Relaxed structures from a DFT study of N on O's site near the interface of amorphous Al2O3 on amorphous InGa3Zn2O8

They can include metastable forms and reference structures, such as a clean host or a free molecule. Learned potentials proposed many of the starting structures, and made any amorphous part.

A periodic cell (Al52Ga30In10NO157Zn20, charge +3), relaxed in r2SCAN:
270
Lattice="11 0 0 0 11 0 0 0 25.3497" pbc="T T T"
Ga 8.358 3.872 0.21
O 7.877 9.38 0.229
O 0.284 9.903 0.295
In 2.51 3.897 0.426
Zn 7.571 0.328 0.721
Zn 3.595 0.677 0.693
O 5.587 7.158 0.657
Ga 9.591 9.091 0.942
Ga 5.534 5.206 0.966
Ga 3.419 7.32 1.021
O 8.932 5.45 1.142
O 5.793 3.193 1.214
O 3.676 5.452 1.188
In 10.98 6.187 1.244
O 1.514 7.724 1.214
O 9.001 2.829 1.606
O 2.98 2.292 1.679
Zn 10.949 2.87 1.702
O 0.367 0.988 1.775
O 3.293 10.109 1.752
Zn 1.442 9.71 1.917
O 8.992 10.557 2.143
O 6.27 0.344 2.181
O 0.768 4.481 2.344
O 9.863 7.783 2.338
Ga 6.035 2.085 2.622
O 6.008 5.517 2.796
Zn 8.294 6.398 2.751
O 3.95 7.814 2.784
O 7.242 8.003 3.026
Ga 10.293 0.382 3.172
Zn 8.692 3.663 3.273
Ga 5.628 7.284 3.356
Ga 2.81 2.017 3.46
Ga 3.866 9.887 3.468
In 7.299 10.011 3.462
O 0.378 9.829 3.618
O 7.278 2.448 3.942
O 4.64 2.537 3.86
Zn 4.762 4.558 3.871
O 0.957 6.73 3.895
Ga 10.703 8.072 3.971
Ga 1.264 4.84 4.091
O 2.862 0.358 4.155
O 10.008 1.866 4.291
O 8.72 5.243 4.287
Zn 2.789 7.165 4.308
O 5.438 9.769 4.406
O 1.767 2.994 4.581
O 3.146 5.252 4.732
O 8.661 10.677 4.932
O 2.989 8.919 5.048
Zn 1.611 10.325 5.138
Ga 8.307 1.52 5.217
O 5.238 7.243 5.198
Ga 5.476 2.442 5.56
O 5.881 4.258 5.605
O 10.048 7.999 5.661
O 0.52 4.729 5.846
Zn 10.688 2.936 5.857
Ga 4.656 8.873 5.992
O 6.653 1.154 6.13
In 7.795 4.962 6.174
Zn 4.757 5.85 6.351
O 8.746 2.887 6.494
In 2.434 3.863 6.543
Zn 10.752 6.345 6.629
O 4.034 2.439 6.735
In 9.107 9.563 6.693
O 0.591 10.296 6.719
O 4.556 10.458 7.019
O 7.079 9.149 7.221
O 0.933 2.501 7.435
Ga 6.341 10.82 7.419
O 9.156 5.755 7.465
O 1.331 7.08 7.517
O 6.277 6.009 7.593
Zn 1.484 0.651 7.72
O 3.656 5.111 7.737
O 4.215 8.053 7.793
Ga 0.848 8.776 7.823
O 8.818 0.26 8.054
Ga 4.443 1.916 8.442
In 8.035 2.236 8.477
O 10.101 8.899 8.506
O 6.124 1.185 8.72
Zn 2.903 6.729 8.722
Ga 3.876 9.771 8.687
O 3.125 0.728 8.846
In 6.195 7.814 8.795
Ga 5.396 4.828 8.919
O 7.121 4.064 9.001
O 2.038 9.493 9.002
Ga 0.354 2.766 9.216
Zn 8.797 5.178 9.272
O 9.631 3.247 9.53
O 4.492 3.299 9.642
O 5.514 9.704 9.632
O 0.258 0.868 9.651
O 1.622 3.96 9.812
Ga 9.584 10.913 9.752
O 4.882 6.311 9.928
O 7.83 7.199 9.935
Ga 9.528 7.902 9.952
Zn 1.943 0.048 10.331
O 10.204 6.247 10.274
O 8.217 1.014 10.534
Zn 6.312 0.245 10.58
O 2.279 6.904 10.695
Ga 3.078 3.297 10.829
O 9.762 9.479 10.996
In 0.813 5.4 11.207
O 3.044 9.805 11.308
N 2.435 1.637 11.487
In 9.141 2.584 11.673
Ga 4.299 6.408 11.702
Zn 7.727 6.313 11.755
Ga 2.195 8.339 11.937
O 3.505 4.664 12.017
O 5.324 1.032 12.054
O 10.942 3.576 12.051
O 8.175 4.479 12.111
O 5.982 6.956 12.358
Zn 3.645 0.229 12.513
O 10.243 1.032 12.8
Ga 1.022 1.458 12.769
Ga 9.816 9.1 12.848
O 8.447 7.84 12.935
O 3.461 7.497 13.023
O 0.601 8.313 12.963
O 0.736 5.63 13.302
Ga 6.18 1.88 13.403
Ga 6.684 8.263 13.51
O 1.93 10.969 13.493
O 8.025 2.132 13.606
O 5.99 3.696 13.644
Zn 4.115 4.164 13.744
Al 0.155 4.059 13.827
Al 7.829 4.098 13.823
O 6.558 10.056 13.765
O 1.345 2.74 14.005
Al 0.738 7.064 14.267
O 9.716 10.014 14.436
Ga 9.433 0.934 14.575
O 9.536 4.045 14.576
O 7.499 5.613 14.78
Al 3.752 7.513 14.845
O 4.204 5.71 15.014
O 5.518 1.375 15.106
O 5.781 7.622 15.086
O 3.405 9.315 15.11
Al 2.029 10.454 15.149
O 2.1 6.834 15.311
O 10.351 7.28 15.295
Al 6.478 10.856 15.306
O 3.303 3.429 15.486
Al 5.882 5.796 15.617
Al 8.797 6.49 15.7
Al 1.514 2.497 15.795
O 0.841 4.282 15.833
Al 2.545 5.136 15.841
O 8.074 0.385 15.898
O 10.563 1.908 15.858
Al 9.981 8.987 15.927
O 2.335 0.938 16.039
O 8.308 8.21 16.097
O 0.707 9.646 16.053
Al 4.812 2.709 16.154
Al 9.864 3.579 16.361
O 5.854 4.13 16.465
O 5.782 9.815 16.525
Al 6.634 8.221 16.724
Al 4.116 9.371 16.741
O 8.17 2.888 16.946
O 9.056 5.202 16.93
O 4.114 7.653 17.015
O 6.732 6.378 17.177
Al 7.375 4.432 17.348
Al 8.055 1.225 17.463
O 2.64 5.295 17.595
O 4.389 1.959 17.654
O 2.972 10.199 17.68
O 1.63 2.568 17.755
Al 1.208 9.626 17.783
Al 2.77 1.036 17.912
Al 2.941 6.97 18.129
O 10.278 9.116 18.134
O 10.421 3.486 18.188
O 6.627 0.641 18.33
Al 1.288 4.322 18.347
O 1.487 7.959 18.256
O 9.448 0.821 18.485
Al 0.013 1.809 18.532
O 6.936 8.551 18.46
O 0.99 0.219 18.588
O 0.223 5.732 18.643
Al 7.334 6.843 18.917
Al 10.833 7.454 18.942
Al 9.545 5.051 18.951
O 7.597 4.788 19.077
O 9.089 6.869 19.097
Al 5.221 1.587 19.202
Al 6.477 10.091 19.35
Al 9.543 10.254 19.353
O 3.484 0.966 19.672
O 4.841 9.355 19.695
O 3.57 6.793 19.758
O 6.042 2.927 20.14
O 1.99 4.232 20.066
O 6.066 6.458 20.105
O 8.039 10.068 20.24
O 0.557 1.908 20.251
Al 1.084 0.159 20.477
Al 6.248 4.709 20.52
O 5.79 0.472 20.619
Al 4.976 7.811 20.636
O 2.222 9.755 20.612
O 9.852 4.695 20.685
O 0.26 7.498 20.688
Al 3.9 10.524 20.683
Al 3.039 5.488 20.791
O 10.539 10.313 20.779
Al 1.408 3.023 21.253
O 4.459 4.627 21.415
Al 6.647 1.821 21.485
Al 0.111 5.793 21.555
Al 1.823 8.188 21.554
O 6.329 8.576 21.654
O 1.872 6.282 21.861
O 3.682 8.156 21.906
Al 7.704 9.587 21.916
O 8.331 2.338 21.968
O 7.27 4.878 22.034
Al 8.93 4.169 22.141
O 1.1 0.414 22.276
O 2.78 2.445 22.266
O 0.53 4.011 22.392
O 4.009 10.923 22.501
Al 10.717 10.195 22.607
Al 4.217 3.396 22.675
O 9.191 9.066 22.731
O 9.87 6.043 22.784
O 7.192 0.109 22.859
O 5.703 2.452 22.854
O 0.909 8.837 23.048
Al 2.572 0.82 23.059
O 5.097 6.411 23.43
Al 8.534 1.368 23.471
Al 6.681 5.766 23.454
Al 4.293 7.939 23.519
Al 5.467 10.831 23.547
Al 9.337 7.484 23.563
O 10.034 0.485 23.886
O 9.329 3.75 23.926
O 7.664 7.12 24.049
Al 0.094 3.975 24.071
O 5.482 9.155 24.144
O 4.112 3.515 24.434
O 2.157 0.549 24.713
O 2.96 8.019 24.659
Al 5.757 2.609 24.777
O 6.692 4.575 24.823
Al 1.132 8.402 24.802
O 5.17 0.88 24.923
O 7.589 1.929 24.878
O 0.972 5.178 24.998
O 10.347 7.707 25.007
O 0.57 2.607 25.089
Al 6.672 8.207 25.078
Al 0.45 0.759 25.248

A periodic cell (Al52Ga30In10NO157Zn20, charge +2, net moment 1 μB), relaxed in r2SCAN:
270
Lattice="11 0 0 0 11 0 0 0 25.3497" pbc="T T T"
Ga 8.352 3.891 0.238
O 7.821 9.373 0.234
O 0.251 9.908 0.283
In 2.515 3.92 0.409
Zn 7.444 0.311 0.719
Zn 3.592 0.696 0.687
O 5.637 7.195 0.822
Ga 9.543 9.108 0.924
Ga 5.531 5.244 0.994
Ga 3.382 7.342 1.042
O 3.667 5.481 1.187
O 8.875 5.462 1.209
In 10.91 6.193 1.225
O 1.468 7.724 1.217
O 5.763 3.199 1.251
O 8.983 2.832 1.638
O 0.338 1.011 1.738
O 2.975 2.328 1.694
Zn 10.928 2.903 1.674
O 3.252 10.165 1.793
Zn 1.415 9.704 1.888
O 6.175 0.365 2.228
O 8.898 10.555 2.158
O 9.8 7.799 2.331
O 0.715 4.513 2.371
Ga 5.97 2.115 2.681
Zn 8.24 6.448 2.8
O 3.862 7.874 2.825
O 5.94 5.512 2.874
Ga 10.231 0.413 3.086
Zn 8.624 3.732 3.253
O 7.179 8.009 3.274
Ga 5.535 7.286 3.368
Ga 2.75 2.052 3.461
Ga 3.789 9.926 3.52
In 7.171 10.034 3.506
O 0.303 9.851 3.557
Zn 4.702 4.571 3.944
O 4.578 2.549 3.963
O 7.232 2.491 3.971
O 0.913 6.77 3.987
Ga 10.65 8.105 3.951
Ga 1.217 4.867 4.108
O 2.8 0.41 4.183
O 9.968 1.798 4.305
O 8.656 5.259 4.345
Zn 2.764 7.198 4.413
O 1.688 2.972 4.617
O 5.304 9.921 4.574
O 3.052 5.225 4.735
O 8.452 10.713 5.002
O 2.816 9 5.149
Zn 1.462 10.454 5.069
Ga 8.248 1.561 5.217
O 4.965 7.331 5.205
O 9.963 8.028 5.638
Ga 5.337 2.476 5.697
O 5.8 4.271 5.731
Zn 10.7 2.901 5.792
O 0.479 4.706 5.876
Ga 4.464 8.969 6.092
In 7.764 4.985 6.243
O 6.593 1.288 6.296
Zn 4.745 5.921 6.411
O 8.766 2.888 6.494
Zn 10.677 6.348 6.532
O 0.287 10.343 6.539
In 2.395 3.881 6.557
In 8.969 9.567 6.671
O 3.92 2.376 6.94
O 6.921 9.233 7.257
O 4.351 10.538 7.303
O 1.271 7.12 7.442
Ga 6.168 10.885 7.447
O 0.934 2.449 7.5
O 9.136 5.828 7.508
Ga 0.783 8.816 7.528
O 6.284 6.137 7.63
Zn 1.127 0.576 7.76
O 3.601 5.132 7.762
O 4.092 8.063 7.911
O 8.738 0.255 8.087
In 7.962 2.206 8.411
O 10.109 8.926 8.427
O 1.918 9.923 8.585
Ga 4.382 1.969 8.667
Zn 2.756 6.666 8.678
In 6.177 7.88 8.841
O 6.02 1.15 8.864
O 7.134 4.03 8.888
Ga 5.479 4.929 8.878
Ga 3.761 9.63 8.931
Zn 8.825 5.029 9.199
Ga 0.366 2.768 9.263
O 9.614 3.172 9.54
O 0.158 0.866 9.708
O 4.585 3.467 9.684
O 1.587 4.083 9.756
Ga 9.556 7.939 9.844
Ga 9.481 10.938 9.762
O 2.967 1.195 9.863
O 5.377 9.639 9.853
O 4.952 6.344 10.005
O 7.798 7.694 10.094
O 9.922 6.228 10.387
Zn 1.159 10.327 10.414
O 1.937 6.914 10.529
O 8.169 0.921 10.639
Zn 6.322 0.155 10.652
Ga 3.14 3.686 10.761
O 10.204 9.52 10.933
N 2.618 1.833 11.025
O 2.83 9.651 11.043
In 0.611 5.385 11.179
In 9.19 2.526 11.684
Zn 8.068 6.353 11.704
Ga 4.698 6.385 11.822
Ga 2.256 8.106 11.898
O 0.106 3.412 11.984
O 5.252 0.948 12.077
O 8.315 4.441 12.08
O 3.606 4.821 12.092
Zn 3.735 10.863 12.367
O 6.315 6.861 12.459
Ga 1.125 1.476 12.611
O 10.359 0.95 12.732
Ga 10.02 9.16 12.843
O 3.69 7.548 12.906
O 8.676 7.904 12.912
O 0.747 8.298 13.019
O 0.596 5.618 13.244
O 2.054 10.977 13.313
Ga 6.218 1.801 13.377
O 8.082 2.033 13.562
O 6.079 3.632 13.559
Ga 6.923 8.25 13.559
Zn 4.221 4.094 13.749
O 6.671 10.045 13.74
Al 0.263 3.987 13.839
Al 7.904 4.082 13.769
O 1.527 2.689 13.884
Al 0.736 7.007 14.284
O 9.82 10.02 14.446
O 9.602 3.924 14.524
Ga 9.509 0.91 14.558
O 7.602 5.596 14.741
Al 3.857 7.502 14.801
O 4.318 5.696 14.956
O 3.48 9.314 15.011
Al 2.094 10.454 15.025
O 5.609 1.349 15.104
O 5.87 7.618 15.059
O 2.201 6.773 15.154
Al 6.57 10.833 15.295
O 10.416 7.258 15.377
O 3.41 3.406 15.457
Al 5.986 5.789 15.578
Al 1.618 2.475 15.718
O 0.959 4.26 15.659
O 10.659 1.885 15.793
Al 2.645 5.112 15.786
Al 8.835 6.49 15.751
O 8.158 0.347 15.9
O 2.418 0.915 15.942
O 8.345 8.23 16.032
Al 10.055 8.993 15.977
O 0.81 9.636 15.977
Al 4.905 2.68 16.148
Al 9.881 3.506 16.33
O 5.937 4.116 16.42
O 5.833 9.797 16.485
Al 6.693 8.219 16.716
Al 4.163 9.368 16.676
O 8.21 2.834 16.93
O 9.105 5.135 16.887
O 4.124 7.641 16.924
O 6.827 6.371 17.127
Al 7.436 4.39 17.344
Al 8.094 1.18 17.471
O 2.686 5.288 17.533
O 4.452 1.946 17.639
O 3.037 10.198 17.619
O 1.703 2.562 17.679
Al 1.29 9.628 17.715
Al 2.832 1.021 17.877
O 10.315 9.127 18.024
O 10.488 3.455 18.127
Al 2.986 6.96 18.102
O 1.531 7.955 18.179
O 6.663 0.606 18.321
Al 1.356 4.313 18.341
O 6.978 8.531 18.442
O 1.056 0.212 18.532
O 9.512 0.805 18.453
Al 0.079 1.788 18.489
O 0.278 5.711 18.566
Al 9.611 5.047 18.915
Al 7.387 6.823 18.911
Al 10.9 7.426 18.906
O 9.142 6.861 19
O 7.646 4.777 19.055
Al 5.266 1.562 19.205
Al 9.584 10.232 19.316
Al 6.504 10.055 19.372
O 3.529 0.944 19.641
O 4.854 9.347 19.649
O 3.585 6.78 19.732
O 6.079 2.919 20.131
O 2.031 4.222 20.052
O 6.09 6.44 20.066
O 0.621 1.899 20.2
O 8.089 10.072 20.213
Al 1.126 0.148 20.449
Al 6.258 4.705 20.529
O 5.832 0.464 20.619
O 9.893 4.709 20.649
O 0.303 7.513 20.633
Al 5.029 7.827 20.633
O 2.246 9.745 20.582
O 10.581 10.311 20.733
Al 3.923 10.492 20.665
Al 3.057 5.499 20.808
Al 1.413 3.028 21.242
O 4.487 4.625 21.408
Al 6.672 1.824 21.497
Al 0.135 5.85 21.506
Al 1.838 8.155 21.519
O 6.367 8.572 21.619
O 1.891 6.241 21.899
O 3.7 8.148 21.884
Al 7.714 9.578 21.886
O 8.351 2.352 21.991
O 7.288 4.887 22.038
Al 8.981 4.222 22.141
O 1.117 0.411 22.25
O 2.789 2.452 22.255
O 0.489 3.965 22.384
O 4.024 10.93 22.485
Al 10.735 10.185 22.566
Al 4.227 3.402 22.671
O 9.876 6.051 22.742
O 9.204 9.068 22.711
O 7.199 0.1 22.862
O 5.715 2.463 22.859
Al 2.583 0.822 23.041
O 0.918 8.83 23.029
Al 8.529 1.356 23.479
Al 6.658 5.752 23.465
O 5.088 6.389 23.529
Al 9.319 7.479 23.538
Al 4.273 7.899 23.506
Al 5.47 10.796 23.545
O 10.048 0.491 23.863
O 9.322 3.806 23.961
Al 0.09 3.982 24.065
O 7.661 7.1 24.06
O 5.44 9.134 24.165
O 4.104 3.489 24.436
O 2.159 0.556 24.7
O 2.943 8.021 24.671
Al 5.765 2.617 24.788
Al 1.109 8.395 24.784
O 5.196 0.864 24.932
O 7.589 1.924 24.892
O 6.677 4.559 24.851
O 0.954 5.186 25.011
O 10.32 7.71 24.993
O 0.575 2.618 25.084
Al 6.631 8.171 25.077
Al 0.441 0.767 25.214

A periodic cell (Al52Ga30In10NO157Zn20, net moment 1 μB), relaxed in r2SCAN:
270
Lattice="11 0 0 0 11 0 0 0 25.3497" pbc="T T T"
Ga 8.358 3.906 0.226
O 7.865 9.379 0.217
O 0.278 9.905 0.277
In 2.505 3.902 0.432
Zn 7.57 0.333 0.708
Zn 3.593 0.681 0.674
O 5.608 7.198 0.732
Ga 9.582 9.088 0.922
Ga 5.536 5.235 0.952
Ga 3.427 7.342 0.996
O 3.678 5.47 1.148
O 8.944 5.465 1.15
O 5.782 3.191 1.199
In 10.977 6.189 1.242
O 1.507 7.727 1.188
O 8.965 2.822 1.611
O 2.981 2.29 1.673
Zn 10.914 2.865 1.697
O 3.284 10.103 1.715
O 0.352 0.984 1.761
Zn 1.433 9.708 1.899
O 8.985 10.554 2.129
O 6.277 0.353 2.171
O 0.779 4.462 2.317
O 9.865 7.796 2.321
Ga 6.036 2.095 2.61
O 6.007 5.507 2.787
Zn 8.299 6.401 2.763
O 3.92 7.818 2.769
O 7.26 7.998 3.09
Ga 10.285 0.373 3.165
Zn 8.684 3.673 3.278
Ga 5.619 7.29 3.303
Ga 3.842 9.861 3.437
Ga 2.821 2.011 3.456
In 7.292 10.013 3.462
O 0.379 9.83 3.604
O 7.27 2.447 3.946
O 4.647 2.542 3.856
Zn 4.776 4.578 3.897
O 0.951 6.721 3.862
Ga 10.707 8.07 3.957
O 2.854 0.34 4.122
Ga 1.265 4.816 4.068
O 10.01 1.869 4.27
O 8.724 5.24 4.301
Zn 2.796 7.138 4.319
O 5.42 9.763 4.365
O 1.75 2.951 4.572
O 3.108 5.213 4.662
O 8.678 10.684 4.914
O 2.959 8.914 5.031
O 5.167 7.219 5.14
Zn 1.607 10.34 5.142
Ga 8.32 1.525 5.212
Ga 5.515 2.456 5.545
O 5.917 4.271 5.608
O 10.024 7.991 5.629
O 0.527 4.711 5.817
Zn 10.716 2.916 5.853
Ga 4.642 8.853 5.949
O 6.671 1.148 6.119
In 7.822 5.001 6.213
Zn 4.807 5.861 6.393
O 8.77 2.873 6.495
In 2.449 3.865 6.518
Zn 10.759 6.338 6.594
O 4.067 2.455 6.709
In 9.142 9.575 6.687
O 0.554 10.277 6.701
O 4.573 10.443 6.957
O 7.108 9.16 7.191
O 0.964 2.468 7.429
Ga 6.339 10.812 7.404
O 9.203 5.746 7.495
O 1.341 7.062 7.483
O 6.319 6.024 7.635
O 3.642 5.103 7.729
Zn 1.463 0.582 7.796
O 4.218 8.05 7.77
Ga 0.867 8.749 7.813
O 8.836 0.254 8.073
Ga 4.451 1.938 8.421
In 8.05 2.231 8.476
O 10.118 8.866 8.493
Ga 3.87 9.794 8.626
O 6.134 1.193 8.696
Zn 2.895 6.703 8.705
O 3.176 0.72 8.814
In 6.188 7.837 8.758
Ga 5.463 4.849 8.927
O 2.042 9.535 8.942
O 7.142 4.015 9.072
Ga 0.379 2.74 9.201
Zn 8.791 5.133 9.259
O 9.662 3.229 9.534
O 4.516 3.32 9.629
O 5.508 9.736 9.582
O 0.271 0.861 9.652
O 1.614 3.975 9.811
Ga 9.608 10.937 9.773
O 4.859 6.317 9.95
Ga 9.497 7.924 9.937
O 7.771 7.348 9.989
Zn 2.053 0.086 10.393
O 10.042 6.245 10.403
Zn 6.295 0.268 10.55
O 8.219 1.01 10.561
O 2.092 6.911 10.613
Ga 3.113 3.388 10.807
O 9.8 9.491 11.001
In 0.73 5.394 11.192
O 3.078 9.738 11.329
N 2.341 1.775 11.406
In 9.154 2.594 11.674
Zn 7.863 6.313 11.73
Ga 4.459 6.382 11.758
Ga 2.195 8.265 11.881
O 3.57 4.699 12.033
O 5.276 1.005 12.064
O 10.955 3.576 12.056
O 8.18 4.456 12.131
O 6.097 6.905 12.411
Zn 3.827 10.89 12.665
O 10.302 1.052 12.837
Ga 1.091 1.497 12.809
Ga 9.865 9.124 12.851
O 3.505 7.471 12.98
O 8.512 7.852 12.975
O 0.641 8.34 12.994
O 0.691 5.648 13.31
Ga 6.168 1.868 13.394
O 2.049 0.033 13.505
Ga 6.751 8.238 13.54
O 8.018 2.103 13.605
O 5.98 3.674 13.674
Al 0.136 4.063 13.815
Zn 4.101 4.145 13.766
Al 7.821 4.092 13.822
O 6.494 10.034 13.764
O 1.331 2.779 14.054
Al 0.729 7.076 14.281
O 9.716 10.024 14.452
Ga 9.452 0.947 14.586
O 9.532 4.021 14.589
O 7.505 5.609 14.787
Al 3.77 7.509 14.816
O 4.215 5.712 15.017
O 5.508 1.361 15.107
O 5.787 7.618 15.094
O 3.434 9.322 15.085
Al 2.054 10.478 15.158
O 2.117 6.84 15.286
O 10.359 7.287 15.334
Al 6.478 10.85 15.308
O 3.309 3.442 15.503
Al 5.889 5.794 15.625
Al 8.796 6.496 15.715
Al 1.497 2.523 15.823
O 8.069 0.383 15.899
O 10.559 1.907 15.901
O 0.844 4.307 15.903
Al 2.546 5.149 15.858
O 2.328 0.968 16.045
Al 9.984 8.998 15.956
O 0.723 9.657 16.031
O 8.296 8.218 16.084
Al 4.816 2.709 16.158
Al 9.86 3.58 16.379
O 5.854 4.131 16.478
O 5.785 9.81 16.524
Al 6.632 8.217 16.741
Al 4.122 9.365 16.746
O 9.043 5.195 16.927
O 8.155 2.882 16.953
O 4.113 7.654 17.02
O 6.734 6.378 17.18
Al 7.374 4.431 17.363
Al 8.043 1.22 17.469
O 2.662 5.312 17.605
O 2.959 10.211 17.636
O 4.391 1.959 17.657
O 1.631 2.582 17.77
Al 1.209 9.636 17.767
Al 2.766 1.043 17.912
Al 2.942 6.983 18.148
O 10.269 9.133 18.089
O 10.405 3.487 18.197
O 1.484 7.972 18.233
O 6.619 0.628 18.328
Al 1.276 4.352 18.33
O 9.447 0.828 18.475
Al 0.008 1.819 18.524
O 6.937 8.549 18.467
O 0.986 0.228 18.572
O 0.21 5.749 18.581
Al 7.337 6.845 18.935
Al 9.554 5.073 18.951
Al 10.839 7.451 18.952
O 7.6 4.793 19.084
O 9.083 6.883 19.083
Al 5.223 1.572 19.208
Al 9.542 10.261 19.338
Al 6.465 10.075 19.383
O 4.809 9.365 19.641
O 3.482 0.952 19.665
O 3.543 6.81 19.778
O 6.051 2.922 20.129
O 1.965 4.259 20.064
O 6.045 6.452 20.089
O 0.558 1.911 20.241
O 8.05 10.097 20.225
Al 1.077 0.166 20.469
Al 6.23 4.711 20.525
O 5.795 0.473 20.621
Al 4.991 7.843 20.633
O 2.194 9.756 20.584
O 9.874 4.715 20.674
O 0.275 7.512 20.674
Al 3.873 10.489 20.673
Al 3.023 5.504 20.82
O 10.532 10.333 20.763
Al 1.387 3.044 21.242
O 4.452 4.611 21.388
Al 6.654 1.825 21.483
Al 0.127 5.843 21.537
Al 1.817 8.164 21.531
O 6.337 8.598 21.605
O 1.884 6.26 21.93
O 3.678 8.21 21.884
Al 7.696 9.582 21.89
O 8.335 2.355 21.968
O 7.27 4.891 22.03
Al 8.957 4.223 22.143
O 2.768 2.459 22.249
O 1.095 0.417 22.267
O 0.493 3.987 22.398
O 4.001 10.94 22.483
Al 10.714 10.19 22.587
Al 4.208 3.405 22.665
O 9.185 9.067 22.715
O 7.188 0.113 22.847
O 5.703 2.471 22.843
O 9.86 6.045 22.767
Al 2.566 0.834 23.043
O 0.905 8.842 23.034
Al 6.651 5.776 23.444
O 5.075 6.395 23.436
Al 8.528 1.373 23.461
Al 9.319 7.484 23.549
Al 4.287 7.918 23.484
Al 5.459 10.812 23.528
O 10.027 0.487 23.873
O 9.317 3.773 23.94
O 7.65 7.121 24.044
Al 0.083 3.975 24.075
O 5.456 9.151 24.146
O 4.096 3.497 24.426
O 2.956 8.026 24.635
O 2.149 0.566 24.697
Al 5.754 2.606 24.767
O 6.69 4.587 24.825
Al 1.128 8.399 24.78
O 5.166 0.876 24.899
O 7.581 1.925 24.864
O 0.966 5.177 24.996
O 10.339 7.711 24.987
O 0.55 2.606 25.091
Al 6.649 8.205 25.072
Al 0.441 0.76 25.236
